## a-SiC:H with 42 at.% H (modeled as Si40C44H60), reaction Si-C + HF → Si-F + H-C of one molecule with one Si-C bond, at one 1.95 Å bond picked as typical, with the attacked Si bonded to 1 H and 3 C, and the leaving C to 4 Si at angles of 108°, 109° and 110° to the bond
transition-state theory on r2SCAN+rVV10 results
remark: not checked against measurements; the glass is a bond-switching model; may be several orders of magnitude too high; the highest of 2 saddles; a higher saddle may lie on the way; no tunnelling or back reaction
log10(k/s⁻¹) at 25 °C, with the molecule already next to the bond: -21.1
common logarithm of the rate per bond in s⁻¹ at sorption equilibrium with 1 bar of gas at 25 °C: -26.3

## gas-phase ion-pair formation e⁻ + MoCl2(NMe2) → MoCl(NMe2)⁺ + Cl⁻ + e⁻
ωB97M-V//ωB97X-D3(BJ) results
remark: not checked against measurements
thermochemical threshold at 0 K: 7.65 eV

## the gas-phase reaction HfI4 + SiH(NH2)3 → HfHI3 + SiI(NH2)3, second reactant: a molecular model of a hydride on nitride; surface modeled: silicon nitride
ωB97X-D3(BJ) results
entropy of reaction at 298 K and 1 bar: 23.3 J/(mol K)
zero-point energy correction to the reaction enthalpy: -4.4 kJ mol⁻¹

## wurtzite ZnO with Na on 4.17% of the cation sites and compensating vacancies on 2.08% of the O sites, stress-free, one quasi-random Zn46Na2O47 cell, single domain
DFT-HSE06 results
remark: not checked against measurements
C11: 195 GPa
C12: 111 GPa
C13: 96 GPa
C33: 193 GPa
C44: 39 GPa

## amorphous Ga-Zn oxide (Ga:Zn = 1:1), Ga atom (with a share of the trapped electrons; neighbours O at 1.88, 1.90 and 1.94 Å; nearest metal Ga at 2.41 Å; 4.46 Å from the defect) at interstitial H (charge -1; as a hydroxyl; nearest metals Ga at 2.4 Å, Ga at 2.5 Å, Zn at 2.5 Å, Ga at 2.7 Å and Ga at 2.9 Å)
DFT-r2SCAN results
remark: not checked against measurements; a learned potential made the glass; metals trap two of the electrons, and in HSE06 such forms are almost never as stable as charge +1; includes a lasting rearrangement of the glass; without the cell's charged background, about 0.2 eV higher per unit of positive charge; with the core hole its sign may differ
initial-state contribution to the Ga 1s binding energy shift from the average over Ga atoms in the defect-free film: 0.25 eV
initial-state Ga 1s core-level binding energy shift relative to the same atom in the defect-free structure: -0.06 eV

## splitting of a free POI2 molecule into neutral POI and I fragments
CCSD(T)//ωB97X-D3(BJ) results
remark: not checked against measurements
BDE at 0 K: 0.50 eV

## Mo in place of one Ru atom 0.7 Å below the Ru(10-10) surface
rev-vdW-DF2 results
remark: this method missed its lab check on pure metals
Mo_Ru defect formation energy with chemical potentials from solid Mo and solid Ru: -0.47 eV
impurity segregation energy, E(this site) − E(same site type 4.6 Å deep): -0.20 eV

## a-Si3N4 surface bearing 4.3 NH2 groups and 4.3 NH groups per nm², reaction Ru(tmm)(CO)3 → Ru(tmm)(CO)2* + CO (Ru(tmm)(CO)3 = tricarbonyl(trimethylenemethane)ruthenium) at a full inhibitor layer of pivalic acid (bound by tBuCOOH + NH2* → C5H9O2* + NH3; 3.4 per nm²), less one molecule per cell,, 1.16 nm² cell
ωB97M-V//r2SCAN+rVV10 results
remark: not checked against measurements; an unconfirmed saddle; its edge-sharing tetrahedra may be unusually reactive; one patch of a glass that a learned potential made; the slab has a lower form
ETS − E(separated reactants): 1.83 eV
ETS − EIS, with the adsorbed state as initial state (IS): 2.65 eV
change in transition-state energy due to the inhibitor (inhibited − uninhibited, most favorable site on each): 0.98 eV

## amorphous InGaZnO4, O atom (neighbours Ga at 1.90 Å (which has 5 O), In at 2.09 Å (6 O), In at 2.10 Å (5 O); 2.55 Å from the defect) at an O vacancy (charge +2; the missing O was bonded to 2 In and 1 Zn; nearest metals Zn at 2.1 Å, In at 2.2 Å, In at 2.4 Å, Ga at 3.1 Å and Ga at 3.4 Å), 1 eV broadening, energy scale calibrated to ZnO's measured peak
LAK with a full core hole on r2SCAN geometries results
remark: not checked against measurements; a learned potential made the glass
cross section at the 1st of 3 maxima in the O K-edge NEXAFS spectrum: 0.76 Mb
peak absorption cross section at the oxygen K edge (2nd peak out of 3): 0.99 Mb
peak absorption cross section σ_peak at the oxygen K edge (3rd peak out of 3): 0.64 Mb

## free-standing (211) slab of antipolar orthorhombic (Pbca) HfO2 with 5 cation layers, indexed on a 10.0 × 5.2 × 5.0 Å cell, with 8 H2O taken up on each face per 89 Å² cell
PBEsol on r2SCAN+rVV10 geometries results
remark: not checked against measurements; some molecules are loosely bound and turn easily; sensitive to the arrangement of H
absolute difference in E_vac between the top and bottom surfaces: 0.01 eV

## YAu2Si2 [I4/mmm], r2SCAN structure
LAK + Boltzmann transport with a constant mean free path results
remark: the same calculation in r2SCAN missed its lab check
apparent carrier density 1/(e·abs(⟨RH⟩)) at 295 K: 1.67 ×10²² cm⁻³
Hall mobility μH at 295 K per nanometer of mean free path: 2.12 cm² V⁻¹ s⁻¹

## amorphous indium gallium zinc oxide with an atomic ratio of In:Ga:Zn = 4:2:3, In atom (bonded to 6 O; 2.77 Å from the defect) (the lower in coupling of 2 such) at interstitial H (charge -1; as a hydroxyl; nearest metals Zn at 2.4 Å, Zn at 2.6 Å, Ga at 2.7 Å, In at 2.8 Å and In at 2.8 Å)
LAK on r2SCAN geometries results
remark: such values missed their lab check, which had only other elements; a learned potential made the glass; metals trap two of the electrons, and in HSE06 such forms are almost never as stable as charge +1
¹¹⁵In nuclear quadrupole coupling constant (C_Q): -172 MHz

## gas-phase dissociative electron attachment e⁻ + Mo(OMe)4 → Mo(OMe)3⁻ + OCH3
r2SCAN-D4//ωB97X-D3(BJ) results
remark: not checked against measurements; a ground state's spin is unsure
thermochemical threshold at 0 K: 2.79 eV

## the reaction C2H4* → CH2CH* + H* on Ir(211)
harmonic transition-state theory on r2SCAN+rVV10//rev-vdW-DF2 results
remark: the same calculation in rev-vdW-DF2 missed its lab check on barriers
log10 k_fwd (s⁻¹) at 200 °C: 11.7
log10 k_fwd (s⁻¹) at 300 °C: 11.9
log10 k_fwd (s⁻¹) at 400 °C: 12.0
log10 of the backward rate constant in site⁻¹ s⁻¹ at 300 °C and unit coverages: 6.8
base-10 logarithm of the reactive sticking coefficient at 300 °C: 0.0

## Pd2Al3 [P-3m1], Pd_i
RPBE + dilute-defect thermodynamics results
remark: not checked against measurements
effective defect formation energy in the stoichiometric compound at low temperature: 0.55 eV

## gas-phase ligand exchange MoH2Cp2 + AlH3 → MoH3Cp + AlH2Cp
ωB97X-D3(BJ) results
singlet TS entropy with respect to the isolated reactants (step 2 of 2, 298 K, 1 bar): -159.4 J/(mol K)
ZPE correction to the TS enthalpy relative to the isolated reactants (singlet surface, step 2 of 2): 10.5 kJ mol⁻¹

## parallel bilayer of SnS2 on GaSe in AbbA AbC stacking, sites lettered from the bottom, anions in capitals, strained to a common lattice
HSE06-D3(BJ) on r2SCAN+rVV10 geometries results
remark: not checked against measurements; sensitive to the layer spacing, which this method didn't relax
interlayer sliding energy relative to the AbbA BcA registry: 111.57 meV per unit cell

## aqueous conversion of [Ge(HPO4)(OH)4]²⁻ (trigonal bipyramidal, singlet, ligand bound by 1 phosphoryl O, protonated at phosphoryl O) to [Ge(HPO4)(OH)4(H2O)]²⁻ (octahedral, singlet, ligand bound by 1 phosphoryl O, protonated at phosphoryl O), balanced by liquid water; ligand, in any protonation state: phosphate
ωB97M-V/SMD//B3LYP-D4 with no outer waters results
remark: not checked against measurements
standard Gibbs free energy change at 25 °C: 26.8 kJ mol⁻¹

## gas-phase reaction Cu(hfac)2 → Cu(hfac)(CF3) + CF3C(O)CHCO, hfac: hexafluoroacetylacetonate
RPBE//PBE0-D3(BJ) results
remark: not checked against measurements
ΔH_rxn at 298 K: 148.8 kJ mol⁻¹

## ScAl7N8 [Cm], H_N, an ordered alloy, on the 4b site with 3 Al + 1 Sc neighbours at a mean 1.91 Å
DFT-r2SCAN results
nearest-neighbour H–Al distance, charge state -2: 1.75 Å
H displacement from the ideal lattice site, charge state -2: 1.29 Å

## cobalt metal [P63/mmc], brittle cleavage along a (0001) sheet of Fe solutes occupying Co lattice sites, 4.78 Fe per nm² or 1 per 4 primitive cells of the plane, neutral cell, cut between atomic planes 1.98 Å apart
r2SCAN on rescaled PBEsol geometries results
remark: the same calculation in PBEsol missed its lab check
E_seg per Fe atom (bulk → relaxed cleavage surface, negative values weaken cohesion): 0.07 eV
change in relaxed work of separation ΔW_sep/W_sep,0 relative to the pure crystal: 1.2 %

## the gas-phase reaction TaF → Ta + F
PBE0-D3(BJ) results
remark: spin-orbit coupling is treated only roughly
reactant Ta-F distance to the leaving group: 1.802 Å
total Mayer-Wiberg bond order to the leaving ligand: 1.10
k_rel (relaxed force constant) of the bond undergoing dissociation: 537 N/m
Σq_Bader over the atoms of the leaving ligand, reactant state: -0.66 e
electronic bond dissociation energy without fragment relaxation: 589 kJ mol⁻¹

## perovskite CaTiO3 with 1 Sc for Ti and 1 Nb for Ti in 8 formula units, lowest arrangement found, stress-free, space group P1, pseudocubic axes a ≤ b ≤ c, single domain at 0 K and fixed strain
DFT-PBEsol results
remark: the same calculation in r2SCAN+rVV10 missed its lab check; the cell is polar, so this may be a frozen ferroelectric's response; r2SCAN+rVV10 overestimates undoped CaTiO3's permittivity
avg. static dielectric constant κ: 212
static εr (E ∥ a): 260
static dielectric constant along b: 251
total (ionic + electronic) dielectric constant in the c direction: 125

## (100) face of Cu2O with 5.6 bridging OH groups per square nanometer, as a model of natively oxidized copper, against amorphous SiO2 with 4.1 OH groups per square nanometer, initial uptake of tricarbonyl(trimethylenemethane)ruthenium after the inhibitor butanethiol (100 Pa; a layer with a one-molecule gap in each cell wherever it stays), precursor at 10 Pa
transition-state theory on rev-vdW-DF2//r2SCAN+rVV10 (no better than guessing on published processes) results
remark: this method missed its lab check on sticking probabilities; first steps on ideal surfaces, not a film's selectivity; one patch of a glass that a learned potential made; the limits are for a further step that takes 1 s or no time; the reference surface relaxed to a lower form; the slab has a lower form; this approach missed its lab check on selectivity; uptake on oxidised Cu may be too low
lower limit of log10 of the uptake rate on oxidised Cu over that on SiO2 at 250 °C: -32.8
lower limit of log10 of the uptake rate on oxidised Cu over that on SiO2 at 350 °C: -27.5
upper estimate of the log10 relative uptake rate, surface-oxidized Cu versus SiO2, at 250 °C: -30.4
upper estimate of the log10 relative uptake rate, surface-oxidized Cu versus SiO2, at 350 °C: -23.4

## bare molybdenum(110), (diisopropylamino)silane adsorbed on a full inhibitor layer of butanethiol (bound by BuSH → C4H9S* + ½ H2; 5.9 per nm²), 1.54 nm² cell
rev-vdW-DF2//r2SCAN+rVV10 results
remark: not checked against measurements
E_ads of the molecule (negative = bound): -0.38 eV

## gaseous RuO(N(CH3)2)F3
ωB97X-D3(BJ) results
total dipole moment: 5.26 D

## CH2C(CH2)O adsorbed on Pt(111)
RPBE//rev-vdW-DF2 results
remark: the same calculation in rev-vdW-DF2 missed its lab check
formation energy referenced to gas-phase CH4, H2O and H2: 4.18 eV

## breakup of the free negative ion Zn(GeH3)Cl⁻ into Zn(GeH3)⁻ and Cl fragments
ωB97M-V//ωB97X-D3(BJ) results
remark: not checked against measurements
dissociation energy (T = 0 K): 3.73 eV

## Si (Fd-3m) doped with 1.56 at.% substitutional Ga (7.7×10²⁰ cm⁻³), periodic array of neutral dopants, at the undoped r2SCAN lattice, no spin-orbit coupling
HSE06 on r2SCAN geometries results
remark: not checked against measurements
E_VBM − EF: 0.247 eV
CBM position above EF: 1.291 eV

## Ga-doped tetragonal (P42/nmc) ZrO2 with Ga on 6.25% of cation sites and compensating vacancies on 1.56% of O sites, stress-free, one quasi-random Zr30Ga2O63 cell
DFT-PBEsol results
remark: not checked against measurements
shortest pseudocubic lattice parameter: 5.058 Å
intermediate-length cell edge in the pseudocubic setting: 5.061 Å
maximum pseudocubic lattice parameter: 5.167 Å

## SiH2Cl2(ads) on bare β-phase Ga2O3(010), coverage 0.73 per nm², reacted: split into SiH2 (on O) and 2 × Cl (on Ga), 2 Si-Cl bonds opened
rev-vdW-DF2//r2SCAN+rVV10 results
remark: not checked against measurements; the surface is metastable, as it has a lower form; other products may be lower
reaction energy for chemisorption from the gas, with reaction at the surface (negative = exothermic): -3.60 eV

## Si(111) slab with H surface coverage of 5.2 atoms per square nanometre, built from the bare (2×2) surface with adatoms and rest atoms, 1.53 nm² cell
HSE06//r2SCAN+rVV10 results
remark: a rebuilt layer, which a real surface needn't reach; r2SCAN+rVV10 missed its lab check on level shifts
Ev of the slab relative to E_vac: -5.21 eV
conduction band minimum of the slab relative to vacuum: -3.70 eV